When HfPdCuSn [No. 216] is calculated with r2SCAN meta-GGA, the density ρ is 11.43 g/cm³, the ⟨d_NN⟩ is 2.804 Å, the lattice parameter a is 6.475 Å and the ⟨d⟩ from the Hf site to its 8 NNs is 2.804 Å.
When Cd3STe2 [No. 5] (in the Hg3STe2 lattice) is calculated with HSE06 hybrid DFT (remark: doubtful: this method may have relaxed the cell to another structure than the given one), the calculated energy band gap is 0.93 eV.